DFT results

r²SCAN+rVV10 gives K2CrCl4 [Cmce] a conduction band edge spin splitting of 1.40 eV.

r2SCAN meta-GGA gives CuCrSe2 [R3m] a conduction band edge spin splitting of 0.00 eV.

r²SCAN+rVV10 gives Cs$_2$MnS$_2$ [#72] a conduction band edge spin splitting of 0.00 eV.

r²SCAN+U gives Cs2KCrF6 [Fm-3m] a conduction band edge spin splitting of 0.84 eV.

r²SCAN+rVV10 gives TaVO$_4$ [#109] a conduction band edge spin splitting of 0.84 eV.

r²SCAN+rVV10 predicts that Cr(SeO$_3$)$_2$ [#14] has a conduction band edge spin splitting of 1.76 eV.

r2SCAN meta-GGA gives Na$_2$NiTiO$_4$ [#10] a conduction band edge spin splitting of 0.00 eV.

r2SCAN meta-GGA gives Rb$_2$FeI$_4$ [#4] a conduction band edge spin splitting of 0.00 eV.

r²SCAN+rVV10 gives LuCr3Se6 [C2/m] a conduction band edge spin splitting of 0.00 eV.

r²SCAN+rVV10 gives vanadium antimonate [#109] a conduction band edge spin splitting of 0.25 eV.

r2SCAN meta-GGA gives copper iron selenide [#111] a conduction band edge spin splitting of 0.00 eV.

r2SCAN meta-GGA predicts that CoCr$_2$Se$_4$ [#12] has a conduction band edge spin splitting of 0.00 eV.

r²SCAN+rVV10 gives CdI2-type cobalt dioxide a conduction band edge spin splitting of 0.00 eV.

r²SCAN+rVV10 predicts that spinel MnCr2S4 [Fd-3m] has a conduction band edge spin splitting of 0.13 eV.

r²SCAN+U gives Cs2CrF4 [Cmce] a conduction band edge spin splitting of 0.09 eV.